We ran RPBE//r2SCAN+rVV10 on the reaction SiH4(g) → SiH3* + H* (dissociative adsorption) at the two atoms of one dimer (bare As and bare As) on clean AlAs(001) with the β form of the centred (4×4) reconstruction (dimer in the middle of its block, 1.28 nm² surface cell) (remark: not checked against measurements; other bonds change too) and found that its final-state energy referenced to the separated reactants is 1.21 eV.
We ran HSE06 hybrid DFT on Si on Hf's site next to W on Hf's site in monoclinic HfO2 (P21/c) (net spin 1 μB at charge +1 and 2 μB at charge 0, in a metastable form at charge +1) (remark: such energies were too low in their lab check) and found that its vertical luminescence energy for conduction-band electron capture, initial defect charge +1 is 1.44 eV and its vertical photoionisation energy for electron release from charge state 0 is 3.28 eV.
When Zn on In's site next to a vacancy of O in bixbyite In2O3 (Ia-3) (in its lowest form at each charge) is calculated with HSE06 hybrid DFT (remark: not checked against measurements), the lowest principal value of the defect elastic dipole, q = +1, Fermi energy at the valence-band maximum (expansion positive) is -4.8 eV, the elastic dipole tensor, middle principal component, q = +1, E_F at VBM, positive if the defect expands the lattice is -1.0 eV and the largest eigenvalue of the defect force-dipole tensor at charge +1, with the Fermi level at the valence band edge (positive when the defect expands the lattice) is 0.8 eV.
We ran PBEsol ΔSCF on r2SCAN+rVV10 geometries on a C atom (in C5MoO5; bonded to O and Mo; one of 3 alike) of the adsorbed product of the step Mo(CO)6 → Mo(CO)5* + CO* on bare Co(0001) (coverage 1.19 per nm²) (remark: its lab check passed, but had no case like this; the product may have lower forms) and found that its C 1s BE (vs. E_F, one-point calibration to experiment) is 285.83 eV.
When an O vacancy near the interface of an amorphous Al2O3 layer on a WSe2 monolayer (site in the amorphous Al2O3 film, 2.1 Å off interface 2, CN = 3 (Al)) is calculated with r2SCAN+rVV10 (remark: one site in one model; one charge is only metastable; not converged with the cell's size; a lower structure may be missing; the same calculation in HSE06 missed its lab check), the ε(+2/0) − E_VBM (monolayer WSe2) is -0.17 eV.
When an O atom (bonded to 3 In; 3.66 Å from the defect) at interstitial H (charge -1; as H on metal; nearest metals In at 1.8 Å, Ga at 2.3 Å, In at 2.9 Å, In at 2.9 Å and In at 3.7 Å) in amorphous In-Ga-Zn oxide (In:Ga:Zn = 10:1:1) is calculated with HSE06 on r2SCAN geometries (remark: such values missed their lab check; a learned potential made the glass; usually not the lowest form at this charge), the electric quadrupole coupling constant C_Q of the O-17 nucleus is 5.19 MHz.
We ran HSE06 hybrid DFT on Mg_Ga near the a-HfO2/a-InGaZnO4 interface (a-InGaZnO4 side of interface 1, d = 3.1 Å) (remark: one site in one model; includes a wider rearrangement of the stack; involves a charge at which the stack's own anions bond to each other; this method missed its lab check) and found that its E(+1/-1) − E_V, with E_V of amorphous InGaZnO4 is 1.51 eV.
When Ca on the Ga site (Ca(Ga)) in GaAl7N8 (Cm, monoclinic) (ordered alloy) is calculated with HSE06 hybrid DFT, the d_NN(Ca–N) at q = +1 is 2.16 Å, the magnitude of the Ca displacement from its lattice site for defect charge +1 is 0.15 Å, the d_NN(Ca–N) at q = 0 is 2.17 Å, the magnitude of the Ca displacement from its lattice site for defect charge 0 is 0.13 Å, the d_NN(Ca–N) at q = -1 is 2.17 Å and the magnitude of the Ca displacement from its lattice site for defect charge -1 is 0.05 Å.
We ran HSE06 ΔSCF on r2SCAN geometries on interstitial Rh in zinc-blende GaAs (F-43m) (charge -1, atom: As with 4 Ga at 2.40 to 2.55 Å and 1 Rh at 2.47 Å, 2.5 Å from the defect) (remark: such values missed their lab check; one k-point can split like atoms by about 0.3 eV) and found that its ΔE_B(As 3d) relative to the perfect crystal is -0.60 eV.
We ran r2SCAN meta-GGA on Na diffusion by exchange with a vacancy in dimolybdenum carbide (Mo2C) (Pbcn, orthorhombic) (on the Mo site, paired with a V_Mo, axes a < c < b) (remark: not checked against measurements) and found that its E_b(solute–vacancy), with E_b > 0 for attraction is 0.81 eV.
When the aqueous Si(OH)2F-OSi(OH)3 + HF reaction (Si–O cleavage, SiO2 cluster model) (4 added explicit waters, c(etchant) = 1 mol/L, associative path instead of the lowest path located) is calculated with ωB97M-V/C-PCM//B3LYP-D4 (remark: this method missed its lab check), the free energy of activation ΔG_act (25 °C, max. rise from reactants or any prior minimum) is 50.3 kJ/mol.
We ran r2SCAN meta-GGA on a periodically ordered alloy containing 1 Mn_Mo per 16 Mo lattice sites in molybdenum (Mo) (Im-3m, cubic) (neutral Mo15Mn supercell, space group Pm-3m, uniaxial tension along [100], transverse stresses relaxed) and found that its tensile stress (true) at 13.4% extension is 27.7 GPa, its tensile stress (true) at 15% extension is 27.4 GPa and its tensile stress (true) at 17.5% extension is 25.6 GPa.
When an isolated pair of neutral Os and Tl atoms (lowest electronic state found, head-on collision, by centre-of-mass energy) is calculated with scalar-relativistic CCSD(T) (remark: not checked against measurements; lacks spin-orbit coupling, which matters here), the distance of closest approach r_0 at E = 100 eV is 1.292 Å.
We ran HSE06-D3(BJ) on r2SCAN+rVV10 geometries on a bilayer of GaSe-type Ga2SSe (S-Ga-Ga-Se from the bottom) midway between AbbA BaaB and AbbA CbbC stacking (sites lettered from the bottom, anions in capitals) (remark: not checked against measurements) and found that its change in electrostatic potential from the bottom vacuum to the top vacuum is 428.2 mV.
When an In atom (bonded to 5 O; 2.98 Å from the defect) at interstitial H (charge +1; as a hydroxyl; nearest metals Ga at 2.2 Å, In at 2.6 Å, In at 3.0 Å, Ga at 3.1 Å and In at 3.2 Å) in amorphous ternary oxide containing indium and gallium in a mole ratio of 3 to 1 is calculated with r2SCAN meta-GGA (remark: not checked against measurements; a learned potential made the glass; without the cell's charged background, about 0.2 eV higher per unit of positive charge; with the core hole its sign may differ), the In 1s binding energy shift in the initial-state approximation, relative to the In mean in the pristine film is 0.54 eV and the In 1s binding energy shift in the initial-state approximation, relative to the same atom without the defect is 0.18 eV.
When an O atom (bonded to 3 In at 2.03 to 2.12 Å) in amorphous ternary oxide containing indium and gallium in a mole ratio of 1 to 1 (pristine, quenched model 5) is calculated with r2SCAN with semicore states (remark: such values missed their lab check; a learned potential made the glass), the electric quadrupole coupling constant C_Q of the O-17 nucleus is 5.59 MHz.
When S on the O site (S(O)) in HZO (HfZrO4) (Pc, monoclinic) (O site, 2 Hf + 1 Zr neighbours at a mean 2.11 Å, net moment 1 μB at charge +1 and 0 μB at charge 0) is calculated with DD-r2SCAN (remark: one charge is never the lowest (negative U); the host also self-traps holes; from an extrapolated curve; such barriers missed their lab check, and real ones can be far lower), the classical activation energy for hole capture at charge 0, from the CC diagram is 0.31 eV.
We ran DFT (PBEsol) on the complex formed by an O vacancy and S on the O site (V(O)–S(O)) in alpha-aluminum oxide (R-3c, rhombohedral) (lowest-energy state along the hop path) (remark: a rival form or path lies close; not checked against measurements) and found that its defect relaxation volume for q = 0 is 12.2 Å³.
When Hf on one N site 4.8 Å below the N-terminated ε-TaN(10-11) surface (Hf displaced from the lattice site after relaxation) is calculated with rev-vdW-DF2 (remark: this method missed its lab check on pure metals; metastable, as a structure with a displaced host atom lies over 1 eV lower), the energy to substitute Hf for N, with Hf from Hf(s) and N released as gaseous NH3 minus 3/2 H2 is 10.75 eV.
We ran RPBE on SiO2 (P41212) (α-cristobalite structure, in shear on (011) along [100], other stresses relaxed) and found that its shear stress (true) at 21% applied shear strain is 6.99 GPa, its shear stress (true) at 24.5% applied shear strain is 8.08 GPa, its shear stress (true) at 28% applied shear strain is 9.17 GPa, its shear stress (true) at 31.5% applied shear strain is 10.3 GPa, its shear stress (true) at 35% applied shear strain is 11.5 GPa and its shear stress (true) at 38.5% applied shear strain is 12.7 GPa.
When an O atom (bonded to 3 Ga at 1.83 to 1.93 Å) (the lower in coupling of 2 such) in amorphous ternary oxide containing gallium and zinc in a mole ratio of 5 to 1 (pristine, quenched model 8) is calculated with r2SCAN with semicore states (remark: such values missed their lab check; a learned potential made the glass), the electric quadrupole coupling constant C_Q of the O-17 nucleus is 5.44 MHz.
When the reaction Ni(HCOO)2* → Ni(HCOO)2(g) at the added Ni atom (originally bonded to 3 Ni) on adatom on Ni(111) (lateral cell area of 1.30 nm²) is calculated with RPBE//r2SCAN+rVV10 (remark: not checked against measurements; a state may be metastable; another spin state is close in energy), the E_des(etch product) is 1.40 eV.
We ran ωB97M-V//ωB97X-D3(BJ) on an intermediate of the gas-phase ligand exchange Nb((CH3)3CN)(N(CH3)2)3 + AlH(CH3)2 → NbH((CH3)3CN)(N(CH3)2)2 + Al(N(CH3)2)(CH3)2 (in the singlet state, with the new bonds and those yet to be cleaved) (remark: not checked against measurements) and found that its enthalpy minus the summed enthalpies of the isolated reactants, all at 298 K is -152.2 kJ/mol.
We ran r2SCAN meta-GGA on C diffusion along the coincidence interface of Rh(111) with Ta-terminated WC-type TaN(0001) (16:13 lattice match, 13.9° rotation, strains of 1.5% and 1.5% in TaN) (remark: this method missed its lab check; an idealized interface; metastable, as the host can rebuild around the defect) and found that its activation energy Q for diffusion parallel to [-101], incl. any defect formation is 2.12 eV, its activation energy Q for diffusion parallel to [1-21], incl. any defect formation is 2.12 eV, its activation energy in the easiest direction minus the bulk value is 0.50 eV and its E_a,gb(min) − E_a,bulk + ΔE_seg is -0.27 eV.